{"compound": "cubic zirconium arsenide ZrAs", "space_group": "Fm-3m, #225", "method": "PET-OMat, quasi-harmonic to first order (on a structure that the potential relaxed and DFT didn't)", "average linear thermal expansion coefficient at 300 K (machine-learning potential) [ppm/°C]": 14.0, "average linear CTE (300–1000 K, MLIP) [ppm/°C]": 14.4, "thermodynamic Grüneisen parameter at 300 K computed with a machine-learned interatomic potential": 2.59, "MLIP-predicted coefficient of thermal expansion αa at 300 K [ppm/°C]": 14.0, "MLIP-predicted axial thermal expansion coefficient αb at 300 K [ppm/°C]": 14.0, "MLIP-predicted c-axis CTE at 300 K [ppm/°C]": 14.0}